CH3CN adsorbed on Mo(110)
functional: r²SCAN+rVV10//rev-vdW-DF2
remark: the same calculation in rev-vdW-DF2 missed its lab check on binding energies
harmonic free energy of adsorption at 10 Pa (200 °C): -2.21 eV
harmonic free energy of adsorption at 10 Pa (300 °C): -1.95 eV
harmonic free energy of adsorption at 10 Pa (400 °C): -1.69 eV

Al(N(CH3)2)3 adsorbed on Al-terminated Al3Ti(110)
functional: RPBE//rev-vdW-DF2
remark: the same calculation in rev-vdW-DF2 missed its lab check on binding energies
harmonic free energy of adsorption at 10 Pa (200 °C): 0.64 eV
harmonic free energy of adsorption at 10 Pa (300 °C): 0.96 eV
harmonic free energy of adsorption at 10 Pa (400 °C): 1.28 eV

SiCl4(ads) on IrSi(011) (b < a < c setting) with outermost Si layer
functional: optB88-vdW//rev-vdW-DF2
remark: the same calculation in rev-vdW-DF2 missed its lab check on binding energies
harmonic free energy of adsorption at 10 Pa (200 °C): 0.63 eV
harmonic free energy of adsorption at 10 Pa (300 °C): 0.86 eV
harmonic free energy of adsorption at 10 Pa (400 °C): 1.08 eV

cyclic fragment cyclo[C(CH3)(SiH3)CHCHCHCH] on the Si-terminated PtSi(011) slab (cell axes b < a < c)
functional: r²SCAN+rVV10//rev-vdW-DF2
remark: the same calculation in rev-vdW-DF2 missed its lab check on binding energies
harmonic free energy of adsorption at 10 Pa (200 °C): -0.75 eV
harmonic free energy of adsorption at 10 Pa (300 °C): -0.46 eV
harmonic free energy of adsorption at 10 Pa (400 °C): -0.16 eV

C2H4 adsorbed on W(110)
functional: r²SCAN+rVV10//rev-vdW-DF2
remark: the same calculation in rev-vdW-DF2 missed its lab check on binding energies
harmonic free energy of adsorption at 10 Pa (200 °C): -1.04 eV
harmonic free energy of adsorption at 10 Pa (300 °C): -0.78 eV
harmonic free energy of adsorption at 10 Pa (400 °C): -0.53 eV

TaBr4 adsorbed on N-terminated ε-TaN(10-11)
functional: RPBE//rev-vdW-DF2
remark: the same calculation in rev-vdW-DF2 missed its lab check on binding energies; some starts fell apart, so it may be short-lived
harmonic free energy of adsorption at 10 Pa (200 °C): -1.95 eV
harmonic free energy of adsorption at 10 Pa (300 °C): -1.65 eV
harmonic free energy of adsorption at 10 Pa (400 °C): -1.35 eV

BH2F adsorbed on Ir(211)
functional: rev-vdW-DF2
remark: this method missed its lab check on binding energies; a bond is so stretched that an adsorbate may be little more than its pieces; some starts fell apart, so it may be short-lived
harmonic free energy of adsorption at 10 Pa (200 °C): -0.15 eV
harmonic free energy of adsorption at 10 Pa (300 °C): 0.10 eV
harmonic free energy of adsorption at 10 Pa (400 °C): 0.34 eV

adsorption system BH2OC(CH3)(CHC(CH3)(O)) on ruthenium (10-15)
functional: r²SCAN+rVV10//rev-vdW-DF2
remark: the same calculation in rev-vdW-DF2 missed its lab check on binding energies
harmonic free energy of adsorption at 10 Pa (200 °C): -2.25 eV
harmonic free energy of adsorption at 10 Pa (300 °C): -1.94 eV
harmonic free energy of adsorption at 10 Pa (400 °C): -1.64 eV